First-principles data

Zn$_2$(CN$_2$)Cl$_2$ (#12)
functional: r2SCAN+D4
density: 3.28 g/cm³
energy above competing phases: 35 meV/atom

NbIr$_3$ (#221)
functional: r²SCAN
density: 18.75 g/cm³
energy above competing phases: 9 meV/atom
cohesive energy: 7.63 eV/atom
states at Fermi level: 0.31 per eV per atom
expt.: density = 18.8 g/cm³ (L12)

Heusler ScCu$_2$Al
functional: r²SCAN
density: 5.66 g/cm³
energy above competing phases: -34 meV/atom
cohesive energy: 4.29 eV/atom
states at Fermi level: 0.37 per eV per atom

CaCd$_2$P$_2$ (#164)
functional: r²SCAN
density: 4.84 g/cm³
cohesive energy: 2.92 eV/atom
expt.: density = 4.87 g/cm³ (CaAl2Si2 type, X-ray density, X-ray diffraction)

half-Heusler YPtSb
functional: r²SCAN
density: 9.44 g/cm³
energy above competing phases: -173 meV/atom
cohesive energy: 5.47 eV/atom

NaUO$_2$(BO$_3$) (#8)
functional: r2SCAN+rVV10
density: 5.50 g/cm³
energy above competing phases: 40 meV/atom
cohesive energy: 6.34 eV/atom
expt.: NaUO2(BO3) (orthorhombic, Pbcm): density = 5.5 g/cm³ (X-ray)

MgCdSn2P4 (Pc)
functional: r²SCAN
density: 4.09 g/cm³
energy above competing phases: 3 meV/atom
cohesive energy: 3.15 eV/atom

Mg$_2$Cu (#62)
functional: LDA
density: 3.74 g/cm³
states at Fermi level: 0.35 per eV per atom